Calculated properties

the learned potential PET-MAD, at its own relaxed structure and not DFT's run on Th5Ge3Te4 in P-3m1, no. 164 finished: MLIP-relaxed volume = 34.64 Å^3/atom, formation energy from a machine learning potential at its own optimized geometries = -1.156 eV per atom, energy relative to competing phases from a machine-learning potential at its own optimized geometries = 118 meV atom⁻¹
the learned potential PET-MAD, at its own relaxed structure and not DFT's run on Ca2Rh5SiB in R-3m, no. 166 finished: MLIP-relaxed volume = 15.82 Å^3/atom, formation energy from a machine learning potential at its own optimized geometries = -0.639 eV per atom, energy relative to competing phases from a machine-learning potential at its own optimized geometries = 78 meV atom⁻¹
the learned potential PET-MAD, at its own relaxed structure and not DFT's run on CuMgO2 in C2/m finished: MLIP-relaxed volume = 9.76 Å^3/atom, formation energy from a machine learning potential at its own optimized geometries = -1.737 eV per atom, energy relative to competing phases from a machine-learning potential at its own optimized geometries = 115 meV atom⁻¹
the learned potential PET-MAD, at its own relaxed structure and not DFT's run on MgAu5Sb in P4/mmm, no. 123 finished: MLIP-relaxed volume = 19.79 Å^3/atom, formation energy from a machine learning potential at its own optimized geometries = -0.176 eV per atom, energy relative to competing phases from a machine-learning potential at its own optimized geometries = 65 meV atom⁻¹
the learned potential PET-MAD, at its own relaxed structure and not DFT's run on Li3RhBi4 in Im-3m, no. 229 finished: MLIP-relaxed volume = 21.48 Å^3/atom, formation energy from a machine learning potential at its own optimized geometries = -0.237 eV per atom, energy relative to competing phases from a machine-learning potential at its own optimized geometries = 174 meV atom⁻¹
the learned potential PET-MAD, at its own relaxed structure and not DFT's run on KAs2F7 in P-1, no. 2 finished: MLIP-relaxed volume = 16.08 Å^3/atom, formation energy from a machine learning potential at its own optimized geometries = -2.435 eV per atom, energy relative to competing phases from a machine-learning potential at its own optimized geometries = 34 meV atom⁻¹
the learned potential PET-OMATPES, at its own relaxed structure and not DFT's run on Tl3Bi2Mn2Cl13 in P1 finished: MLIP-relaxed volume = 33.53 Å^3/atom, formation energy from a machine learning potential at its own optimized geometries = -1.320 eV per atom, energy relative to competing phases from a machine-learning potential at its own optimized geometries = 27 meV atom⁻¹
the learned potential PET-MAD, at its own relaxed structure and not DFT's run on K3SbO3Te in P6_3mc, no. 186 finished: MLIP-relaxed volume = 31.74 Å^3/atom, formation energy from a machine learning potential at its own optimized geometries = -1.365 eV per atom, energy relative to competing phases from a machine-learning potential at its own optimized geometries = 215 meV atom⁻¹